Calculated properties

Crystal  Case  Theory  Remark  Result
gaseous InCl2(dmp)  name: dichloro(3-dimethylaminopropyl)indium  ωB97M-V//ωB97X-D3(BJ)  not checked against measurements  vertical ionization energy 9.35 eV; adiabatic ionization energy 8.38 eV; adiabatic electron affinity 0.66 eV; anion vertical detachment energy 2.29 eV
gaseous SnCl4(NHMe2)  name: tetrachloro(dimethylamine)tin  r2SCAN-D4//ωB97X-D3(BJ)  not checked against measurements  vertical ionization energy 9.99 eV; adiabatic ionization energy (the cation is in loosely held pieces) 8.39 eV; vertical electron affinity 0.87 eV; adiabatic electron affinity 2.22 eV; anion vertical detachment energy 3.05 eV